Simulation summary

With GGA-PBEsol, we obtain for ScTi9Te12 (C2/m) a bulk modulus K of 71 GPa. Calculations on CoNi4 (R-3m) with r²SCAN yield a bulk modulus K of 221 GPa.